Simulation summary

phenacite-type Ge3N4, -1% equibiaxial strain in (10-10)
functional: DFT (r2SCAN)
static dielectric constant: 9.3
experiment: Ge3N4 (amorphous): static permittivity = 8 (CVD film)

CoPS in P213
functional: LDA+U
static dielectric constant: 21.8

rock-salt CaO in Fm-3m, +1.6% uniaxial strain along [110], other dimensions held
functional: r²SCAN+D3(BJ)
static dielectric constant: 14.2
experiment: unstrained CaO (Fm-3m): static permittivity = 11.6

ScAsS2 in P1
functional: DFT (r2SCAN)
static dielectric constant: 12.3

ordered Mg0.5Cd0.25Zn0.25Se in Cm, +0.8% equibiaxial strain in (001)
functional: DFT-PBEsol
static dielectric constant: 8.9

ilmenite SnZnO3
functional: r²SCAN+D3(BJ)-ATM
static dielectric constant: 13.5

TlK2RbBr4 in P2/m, +2.4% equibiaxial strain in (001)
functional: DFT-PBEsol
static dielectric constant: 9.0

Cs4Br3I in Cmmm, on the lattice of Fr4Br3I
functional: DFT-PBEsol
static dielectric constant: 7.0

ordered Mo0.75W0.25O3 in P1, -1.5% equibiaxial strain in (001)
functional: DFT (r2SCAN)
static dielectric constant: 28.6

ZrSiC2 in P3m1
functional: SOGGA11
remark: doubtful
static dielectric constant: 21.6

CsScW2O8 in P-3m1
functional: DFT-PBEsol
static dielectric constant: 7.4

Y2SeS2 in C2/m
functional: DFT (r2SCAN)
static dielectric constant: 15.0